Crystal  Space group  System  Functional  Result
orthorhombic Ba2 Cu1 La4 O10 Pt1  Cmmm  -  r2SCAN+U  shear modulus of elasticity 53 GPa; E 140 GPa
Sr2AsBr  R-3m  (10-17) surface  r2SCAN+rVV10  surface energy per unit area 0.5 J/m2